First-principles data

## orthorhombic CrAsTe [Pca2$_{1}$], (100) surface, 12.6 Å thick layer
HSE06 results
surface energy: 0.7 J/m²

## tetragonal LaRuPdSi$_{2}$ [I$\bar{4}$m2], (100) surface, 10.3 Å thick layer
PET-MAD-S 1.6 (machine-learned potential) results
surface energy: 1.6 J/m²

## monoclinic PbBiO$_{2}$F [P2$_{1}$/m], (100) surface, 12.3 Å thick layer
SevenNet-l3i5 (machine-learned potential) results
surface energy: 0.3 J/m²

## SrLaAgIn [F-43m], (110) surface, 5.5 Å film
r2SCAN results
surface energy: 0.6 J/m²